First-principles data

MgSn2Zn9O12 (P31m) by MACE-MPA-0 (machine-learned potential) (remark: doubtful: the cell and its end members may not have kept one structure) => energy of mixing ΔE<sub>mix</sub> (reference states: MgZn<sub>3</sub>O<sub>4</sub> and SnZn<sub>3</sub>O<sub>4</sub>, both in space group P3m1) 30.91 meV/atom